Calculated properties

Al2B6N5P3 (space group P3m1), +2% uniaxial strain along [1-100] by PBEsol → reflectance at 589 nm 23.85 %, real part of the complex refractive index at 589 nm 2.908, optical constant k at λ = 589 nm 0.046, real part of the complex refractive index at 193 nm 3.062, optical constant k at λ = 193 nm 1.598
TiSn2TaO6 (space group Fm-3m) by r²SCAN → reflectance at 589 nm 12.11 %, real part of the complex refractive index at 589 nm 2.056, optical constant k at λ = 589 nm 0.132, real part of the complex refractive index at 193 nm 1.825, optical constant k at λ = 193 nm 2.389
CdZnSiO4 (space group P2/m, no. 10) by HSE06+BSE → reflectance at 589 nm 12.22 %, real part of the complex refractive index at 589 nm 2.075
Hf2CN (space group C2/m, no. 12), at 3 GPa by PBEsol → reflectance at 589 nm 35.88 %, real part of the complex refractive index at 589 nm 1.222, optical constant k at λ = 589 nm 1.639, real part of the complex refractive index at 193 nm 2.462, optical constant k at λ = 193 nm 2.025
FeTi2Si2 (space group C2/m) by PBEsol → reflectance at 589 nm 49.88 %, real part of the complex refractive index at 589 nm 3.071, real part of the complex refractive index at 193 nm 2.073, optical constant k at λ = 193 nm 2.076
Ni4Rh5Zn (space group P4/mmm, no. 123) by LDA → reflectance at 589 nm 72.39 %, real part of the complex refractive index at 589 nm 2.202, optical constant k at λ = 589 nm 4.652, real part of the complex refractive index at 193 nm 1.095, optical constant k at λ = 193 nm 1.750
In4S2Se3Te (space group Pm), at 1.5 GPa by rev-vdW-DF2 → reflectance at 589 nm 36.65 %, real part of the complex refractive index at 589 nm 3.839, optical constant k at λ = 589 nm 0.908, real part of the complex refractive index at 193 nm 1.681, optical constant k at λ = 193 nm 2.202
HfNbPtS6 (space group P3m1), -1% uniaxial strain along [11-20] by r2SCAN+D3(BJ) → reflectance at 589 nm 37.02 %, real part of the complex refractive index at 589 nm 3.782, optical constant k at λ = 589 nm 1.073, real part of the complex refractive index at 193 nm 2.227, optical constant k at λ = 193 nm 1.777
PbN3I (space group P21/m, no. 11) by HSE06 → reflectance at 589 nm 17.63 %, real part of the complex refractive index at 589 nm 2.448, optical constant k at λ = 589 nm 0.000, real part of the complex refractive index at 193 nm 1.384, optical constant k at λ = 193 nm 1.616
CrCo2PdN (space group P4/mmm, no. 123), +2.4% uniaxial strain along [001] by MS1 → reflectance at 589 nm 46.10 %, real part of the complex refractive index at 589 nm 3.076, optical constant k at λ = 589 nm 2.493, real part of the complex refractive index at 193 nm 1.348, optical constant k at λ = 193 nm 1.724
UNi2Si2 (space group P4/nmm) by r²SCAN (remark: doubtful) → reflectance at 589 nm 51.99 %, real part of the complex refractive index at 589 nm 3.286, optical constant k at λ = 589 nm 3.001, real part of the complex refractive index at 193 nm 2.014, optical constant k at λ = 193 nm 1.993
Pb2H3I (space group P-3m1, no. 164) by v2-sregTM → reflectance at 589 nm 38.45 %, real part of the complex refractive index at 589 nm 4.079, optical constant k at λ = 589 nm 0.844, real part of the complex refractive index at 193 nm 1.068, optical constant k at λ = 193 nm 1.813
Hf2IrRhCo2Ga2 (space group P-4m2, no. 115) by BEEF-vdW → reflectance at 589 nm 49.02 %, real part of the complex refractive index at 589 nm 3.865, optical constant k at λ = 589 nm 2.580, real part of the complex refractive index at 193 nm 1.648, optical constant k at λ = 193 nm 2.267
BaInSn4 (space group Immm, no. 71) by PBEsol → reflectance at 589 nm 70.28 %, real part of the complex refractive index at 589 nm 2.521, optical constant k at λ = 589 nm 4.641, real part of the complex refractive index at 193 nm 0.528, optical constant k at λ = 193 nm 1.974
Cu3BiTe4 (space group P-43m, no. 215) by SOGGA → reflectance at 589 nm 39.35 %, real part of the complex refractive index at 589 nm 2.948, optical constant k at λ = 589 nm 1.964, real part of the complex refractive index at 193 nm 1.437, optical constant k at λ = 193 nm 1.842
rhombohedral graphite (C) (space group R-3m, no. 166), +1% uniaxial strain along [11-20] by rev-vdW-DF2 → reflectance at 589 nm 28.20 %, real part of the complex refractive index at 589 nm 2.578, optical constant k at λ = 589 nm 1.249, real part of the complex refractive index at 193 nm 0.957, optical constant k at λ = 193 nm 0.405; vs observed: unstrained C (diamond, Fd-3m): refractive index = 2.419 (298 K)